Computed values

According to r²SCAN, Ti$_{4}$TaB$_{6}$ (Cmmm) has a Ti 3d contribution to N(E$_{F}$) in states per eV per Ti atom of 0.84, a Ta 5d contribution to N(E$_{F}$) in states per eV per Ta atom of 0.45 and a B 2p contribution to N(E$_{F}$) in states per eV per B atom of 0.081.
According to r2SCAN+U shifted to the HSE06 gap, Ba2MgMo4O10(SeO3)4 (P1) has a calculated absorption onset relative to the band gap of 0.05 eV, a direct absorption edge (α = 10 μm⁻¹) of 4.37 eV, an optical absorption coefficient for vertical transitions at a wavelength of 589 nm of 0.035 per μm and a theoretical maximum power conversion efficiency of a 0.5 μm thick solar cell from direct absorption of 11.9 %.
At the r²SCAN level, CaIrSn (P4/nmm) shows a bare Drude plasma energy of 3.35 eV, a minimum Drude plasma frequency over polarization directions of 2.87 eV, a lowest-energy plasmon of 12.39 eV, a solar absorptance α$_{s}$ (opaque) of 52 %, a visible light transmission (VLT) through a 10 nm film of 30 % and a hyperbolic bandwidth of 0.00 eV.
According to r2SCAN+rVV10, Rb$_{3}$TbAc$_{2}$Se$_{6}$ (C2/m) has a ΔE$_{f}$ of -2.1 eV/atom.